1. Hf2ZrMoN4 (#187), P-6m2 atomic arrangement with 14% mixed pairs: PBE DOS within ~0.4 eV of E_F 0.422 states/eV per atom